Simulation summary

crystal	symmetry	theory	formation energy [eV/atom]
TaVSi4	P6222	r2SCAN	-0.43
Ga2AlBP4	R3m	PET-OMat-S (machine-learned potential)	-0.29